{"formula": "Mg4AuBi2Sb3", "sg": "Pm", "xc": "DFT (PBE)", "shortest Au–X distance (X in the first shell) [Å]": 2.652, "longest Au bond length in the first coordination shell [Å]": 2.767}
{"formula": "Au2CuSn3", "sg": "C2/m, no. 12", "xc": "DFT (PBE)", "shortest Au–X distance (X in the first shell) [Å]": 2.650, "longest Au bond length in the first coordination shell [Å]": 2.987}
{"formula": "AuCu3Sn4", "sg": "P2/m, no. 10", "xc": "DFT (PBEsol)", "shortest Au–X distance (X in the first shell) [Å]": 2.568, "longest Au bond length in the first coordination shell [Å]": 2.811}
{"formula": "Au4InSn", "sg": "C2", "xc": "DFT (PBEsol)", "shortest Au–X distance (X in the first shell) [Å]": 2.837, "longest Au bond length in the first coordination shell [Å]": 3.476}
{"formula": "AuS2Sb", "sg": "C2/m, no. 12", "xc": "DFT (PBE)", "shortest Au–X distance (X in the first shell) [Å]": 2.589, "longest Au bond length in the first coordination shell [Å]": 2.589}
{"formula": "Cu3Au3Sn2", "sg": "P-6m2", "case": "-0.8% biaxial strain in the (10-10) plane", "xc": "DFT (PBEsol)", "remark": "doubtful", "shortest Au–X distance (X in the first shell) [Å]": 2.700}
{"formula": "AuAgSn3", "sg": "C2", "xc": "r2SCAN meta-GGA", "shortest Au–X distance (X in the first shell) [Å]": 2.775, "longest Au bond length in the first coordination shell [Å]": 2.952}